Calculated properties

PBEsol on r2SCAN geometries gives an excess Sc atom in non-crystalline Si2N2O (most stable site in each amorphous cell, cell-averaged) (remark: not checked against measurements; a learned potential made the glass; the guest binds to a flaw of the glass in some cells) a transition level (+3/+1) above E_v of 0.40 eV.
hybrid DFT (HSE06) gives an O–Li defect pair (ON–LiGa) in gallium nitride GaN (charge 0, spin 1/2, about Cs symmetry, nucleus: Ga with 4 N at 1.93 to 1.95 Å, 1.94 Å from the atom with the most spin) (remark: the isotropic part lacks core polarization) a gallium-69 contact hyperfine constant of -99.0 MHz and a dipolar hyperfine coupling T(⁶⁹Ga) (A∥ = A_iso + 2T) of -1.00 MHz.
r2SCAN+rVV10 gives a shorted capacitor of wurtzite Al0.67Sc0.33N (0001) between Ru(0001) electrodes (8 cation planes thick, ordered alloy with zigzag chains of the rarer cation, hcp Ru strained to fit the film, abrupt single-domain model, with 2/3 N added for each outermost cation at its top interface, polarized toward the top interface) (remark: not checked against measurements) a shift in the top-electrode electron injection barrier, referenced to the stoichiometric interface of 0.36 eV.
DFT (r2SCAN) gives an O atom (bonded to 2 Ga and 2 Zn; 3.67 Å from the defect) at interstitial H (charge -1; as a hydroxyl; nearest metals Ga at 2.4 Å, Ga at 2.6 Å, Zn at 2.6 Å, Ga at 2.7 Å and Zn at 2.9 Å) in amorphous Ga-Zn oxide (Ga:Zn = 5:1) (remark: not checked against measurements; a learned potential made the glass; metals trap two of the electrons; includes a lasting rearrangement of the glass; without the cell's charged background, about 0.2 eV higher per unit of positive charge; with the core hole its sign may differ) an initial-state ΔBE(O 1s) vs. the O mean in the defect-free film of 0.72 eV and an O 1s binding energy shift without final-state effects, relative to the same atom in the absence of the defect of 0.32 eV.
hybrid DFT (HSE06) gives a V_N–F pair near the Si3N4/Al0.25Ga0.75N heterointerface on the polar faces (Al0.25Ga0.75N side of interface 1 with Si3N4 (Al0.25Ga0.75N(0001), metal polarity), distance 3.9 Å) (remark: one site in one model; not checked against measurements) an E_b (>0 bound) vs. interstitial F at 6.0 Å in Al0.25Ga0.75N, E_F = E_VBM(Al0.25Ga0.75N) of 6.25 eV, a dissociation energy to interstitial F 6.0 Å inside the Al0.25Ga0.75N, Fermi level at the middle of the Al0.25Ga0.75N band gap of 3.80 eV and an E_bind(F) w.r.t. F_i 6.0 Å into Al0.25Ga0.75N, positive if bound, E_F at CBM(Al0.25Ga0.75N) of 1.05 eV.
rev-vdW-DF2 predicts that HfH(NH2)F(ads) on HfN(100) with Hf/N termination has a nearest surface N distance from adsorbate Hf of 2.07 Å, a nearest-neighbor distance from adsorbate Hf to surface Hf of 3.02 Å, a nearest surface Hf distance from adsorbate F of 2.27 Å, a nearest surface Hf distance from adsorbate H of 2.00 Å, a nearest surface Hf distance from adsorbate N of 2.34 Å and a Hf-F bond length of the adsorbed species of 2.07 Å.
r2SCAN-D4//ωB97X-D3(BJ) predicts that the gas-phase dissociative ionization e⁻ + La(NH2)(NMe2)2 → La(NH2)(NMe2)⁺ + NMe2 + 2 e⁻ (remark: not checked against measurements) has a 0 K thermochemical limit for the reaction of 7.91 eV.
r2SCAN ΔSCF on r2SCAN+rVV10 geometries predicts that a C atom (in CH3O; bonded to 3 H and O) of the adsorbed product of the step MeOH → OMe* + H* (MeOH dissociates at a bond to H) on 0.25 ML O(hcp)/Ru(0001)-(2×2) (surface coverage 0.99 nm⁻²) (remark: not checked against measurements; the product may have lower forms) has a core-level C 1s binding-energy shift (relative to C bonded to 3 H and O in gaseous MeOH, after adding the adsorbate-free surface's work function) of -1.49 eV, an initial-state part of the C 1s shift (relative to C bonded to 3 H and O in gaseous MeOH, after adding the adsorbate-free surface's work function) of 1.25 eV and a final-state (screening) part of the C 1s shift (relative to C bonded to 3 H and O in gaseous MeOH, after adding the adsorbate-free surface's work function) of -2.74 eV.
ωB97M-V/SMD//B3LYP-D4 predicts that the aqueous cleavage of the Si-B bond of SiH2(OH)-BH3⁻ (a cluster model of boron-doped silicon) by acid hydrolysis with H3O⁺ (with 3 extra water molecules treated explicitly, 1 mol L⁻¹ etchant, direct pathway involving no adduct) (remark: this method missed its lab check; probably too high, as the hydronium must stay beside the bond) has an electronic energy of the reactant complex relative to the isolated reactants of -48.8 kJ mol⁻¹, a H-transfer TS1 electronic energy relative to the reactant asymptote of 12.9 kJ mol⁻¹, an E(Int) − E(separated reactants), bond intact of -64.8 kJ mol⁻¹, an electronic energy of the second transition state relative to the separated reactants (Si-O forms and Si-B breaks) of -49.4 kJ/mol and an electronic energy of the post-reaction complex with respect to the separated reactants of -129.3 kJ mol⁻¹.
ωB97M-V//ωB97X-D3(BJ) predicts that the gas-phase oxidative addition Ru(COD)(CO)2 + CH4 → RuH(CH3)(COD)(CO)2 (cod: 1,5-cyclooctadiene) has an Eckart tunnelling correction κ for the highest-energy TS at 100 °C of 2, an Eckart tunnelling correction κ for the highest-energy TS at 200 °C of 1.5, an Eckart tunnelling correction κ for the highest-energy TS at 300 °C of 1.3 and an Eckart tunnelling correction κ for the highest-energy TS at 400 °C of 1.2.
DFT (r2SCAN) gives an O atom (bonded to 2 In and 2 Zn; 3.44 Å from the defect) at an O vacancy (charge 0; the missing O was bonded to 2 In and 2 Zn; nearest metals In at 1.5 Å, Zn at 1.8 Å, Zn at 2.2 Å, Ga at 3.0 Å and In at 3.1 Å) in In-Ga-Zn oxide (amorphous, 1:1:4 metal atomic ratio) (remark: not checked against measurements; a learned potential made the glass; with the core hole its sign may differ) an initial-state ΔBE(O 1s) vs. the O mean in the defect-free film of -0.37 eV and an O 1s binding energy shift without final-state effects, relative to the same atom in the absence of the defect of -0.03 eV.
G0W0@ωB97X-D3(BJ)//ωB97X-D3(BJ) gives gaseous TiCl4(thf) (name: tetrachloro(tetrahydrofuran)titanium) (remark: not checked against measurements) an E_B of occupied level 13 (numbered from the HOMO, degenerate levels grouped) of 13.6 eV, an E_B of occupied level 14 (numbered from the HOMO, degenerate levels grouped) of 14.1 eV, an E_B of occupied level 15 (numbered from the HOMO, degenerate levels grouped) of 15.2 eV, an E_B of occupied level 16 (numbered from the HOMO, degenerate levels grouped) of 15.9 eV, an E_B of occupied level 17 (numbered from the HOMO, degenerate levels grouped) of 16.0 eV and an E_B of occupied level 18 (numbered from the HOMO, degenerate levels grouped) of 18.0 eV.
r2SCAN with HSE06 band edges predicts that O replacing S (OS) in zinc-blende ZnS (using elemental reference phases for the atomic chemical potentials) (remark: not checked against measurements) has a formation energy with the Fermi level at midgap of -0.58 eV and a lowest-formation-energy charge state at midgap of 0.00 e.
ωB97M-V/C-PCM//B3LYP-D4 gives the cleavage of the Ge–O bond by aqueous F⁻ in the Ge(OH)-OGeOH cluster model of GeO (associative attack at 1 molar etchant, with 3 more water molecules included explicitly) (remark: this method missed its lab check; counts from a minimum that may not be reached) a maximum Gibbs energy rise from the reactants or any on- or off-path minimum to a later transition state at 25 °C of 68.7 kJ mol⁻¹ and a common logarithm of the transition-state theory (TST) rate per bond per second in 1 molar etchant at 25 °C of 0.8.
DFT (r2SCAN) gives a Zn atom (bonded to 4 O and 1 H; to 4 O without the defect; 1.87 Å from the defect) at an O vacancy holding two H (charge +2; as one H on metal and a hydroxyl; the missing O was bonded to 2 Ga and 1 Zn; nearest metals Ga at 1.8 Å, Zn at 1.9 Å, Ga at 2.8 Å, Ga at 3.2 Å and In at 3.5 Å) in In-Ga-Zn oxide (amorphous, 10:1:1 metal atomic ratio) (remark: not checked against measurements; a learned potential made the glass; without the cell's charged background, about 0.2 eV higher per unit of positive charge; with the core hole its sign may differ) an initial-state ΔBE(Zn 1s) vs. the Zn mean in the defect-free film of 0.68 eV and a Zn 1s binding energy shift without final-state effects, relative to the same atom in the absence of the defect of 0.62 eV.
optB88-vdW//rev-vdW-DF2 predicts that the reaction Al(iPr-amd)(CH3)2* → Al(CH3)2* + iPr-amd* on Al-terminated NiAl(100) (iPr-amd: N,N'-diisopropylacetamidinate) (remark: the same calculation in rev-vdW-DF2 missed its lab check) has a transition-state energy relative to the adsorbed reactant of 0.59 eV and a transition-state energy referenced to the vapor-phase reactant of -1.75 eV.
r2SCAN with HSE06 band edges predicts that B on Ta's site in Aurivillius-phase SrBi2Ta2O9 [Cmc21] (in the growth that favours it most, with chemical potentials relative to the elements of -5.16 eV for B and -8.81 eV for Ta) (remark: not checked against measurements) has a defect formation energy ΔH_D,q (q = +3, E_F = E_V) of 0.21 eV, a defect formation energy ΔH_D,q (q = +2, E_F = E_V) of 1.15 eV, a defect formation energy ΔH_D,q (q = +1, E_F = E_V) of 2.31 eV, a defect formation energy ΔH_D,q (q = -2, E_F = E_V) of 6.06 eV and a formation energy with the Fermi level at midgap of 2.29 eV.
HISS gives Ti replacing Zr (TiZr) in monoclinic ZrO2 (spin state with total moment 2 μB for defect charge +2 and 1 μB for defect charge +1) (remark: the same atoms are lower as another defect; the host also self-traps holes; such values missed their lab check) an optical ionization energy (vertical) for hole detrapping from charge +2 of 2.22 eV.
LAK ΔSCF on r2SCAN geometries predicts that a C atom (bonded to 5 Ti at 2.04 to 2.10 Å; 2.1 Å from the defect's centre; 1.9 Å into the electrode from the electrode's outer plane) at a Ti vacancy (in the electrode's outer plane) in a stack of amorphous HfO2 between Ti3AlC(001) electrodes (remark: atoms' shifts narrowly missed their lab check; one small model of the interface; the stack's own moments are left out) has a Fermi-level-referenced C 1s binding energy (calibrated with one measured line) of 281.70 eV and a C 1s core-level shift relative to the mean binding energy inside the defect-free electrode of -0.42 eV.
binary-encounter-Bethe (BEB) theory on G0W0 levels//ωB97X-D3(BJ) predicts that gaseous Al(NCO)3 (name: tris(isocyanato)aluminium) (remark: this method missed its lab check) has a peak electron-impact total ionization cross section (TICS) of 15.6 Å².
r2SCAN+rVV10 gives zinc at the coincidence interface joining Mo(110) to a graphene bilayer (one solute atom per 1.12 nm², matched at 16:22 surface cells, rotated by 6.2°, graphene strained by -0.1% and -2.6%) (remark: not checked against measurements; an idealized interface, with no sites tried inside the graphene) a free-surface segregation energy from a substitutional site in bulk Mo (negative if bound) (solute on the graphene fracture surface) of 1.00 eV.
HSE06 on r2SCAN geometries gives MgZnO2(Pmc21):Mo_Mg 12.5%, 2.6×10²¹ cm⁻³ (ordered alloy, periodic array of neutral dopants, at the undoped r2SCAN lattice, site symmetry 1, no spin-orbit coupling) (remark: not checked against measurements; the host is distorted throughout the cell; another form is close in energy, and other methods may prefer it) a first moment of the minority-spin Mo d-derived conduction-band level, measured from the VBM of 6.00 eV, a minimum energy of the minority-spin Mo d band within the conduction band, measured from the valence-band edge of 5.09 eV, an upper band edge of the Mo d level (minority spin) in the CB above the VB edge of 7.81 eV, a filling fraction of the minority-spin Mo d level resonant with the conduction band of 0.0 % and a percentage of the minority-spin Mo d level in the conduction band residing on the Mo atom of 61 %.
PBEsol on HSE06 geometries gives Mg on Ga's site next to a vacancy of As in zinc-blende GaAs [F-43m] (charge +1, spin 1/2, about C3v symmetry, nucleus: Ga with 4 As at 2.45 to 2.46 Å, 7.8 Å from the atom with the most spin, mean of 6 alike) (remark: this charge is never the stable one; not fully relaxed) a Voronoi spin population of the atom of 0.002 electrons.
PBEsol ΔSCF on HSE06 geometries predicts that an O atom (bonded to 2 Si at 1.58 to 1.70 Å with an angle of 133°; 3.1 Å from the defect's centre; 2.8 Å into the amorphous SiO2 from the interface) at an O vacancy with added 2 F (charge -2; 0.2 Å into the amorphous SiO2 from the interface) in a stack of (001)-oriented monoclinic HfO2 on amorphous SiO2 (remark: atoms' shifts narrowly missed their lab check; one small model of the interface; atoms move off their sites; includes this model's interface dipole) has an O 1s binding energy shift with respect to the average peak position within the monoclinic HfO2 without the defect of -0.59 eV, an O 1s core-level shift in the initial-state approximation, referenced to the average over interior sites of defect-free m-HfO2 of -1.75 eV and a final-state (screening) contribution to the O 1s binding-energy shift with respect to the mean peak position inside the monoclinic HfO2 without the defect of 1.16 eV.